Simulation summary

compound	system	method	remark	¹⁷O quadrupolar coupling constant C_Q [MHz]
amorphous In-Zn oxide (In:Zn = 1:3)	O atom (bonded to 2 In and 2 Zn; 3.68 Å from the defect) at interstitial H (charge -1; as a hydroxyl; nearest metals In at 2.3 Å, Zn at 2.4 Å, Zn at 2.6 Å, In at 2.7 Å and Zn at 2.7 Å)	HSE06 on r2SCAN geometries	such values missed their lab check; a learned potential made the glass; it may ionize in a larger cell; metals trap two of the electrons, and in HSE06 such forms are almost never as stable as charge +1; the sign means little, as η is near 1	-1.69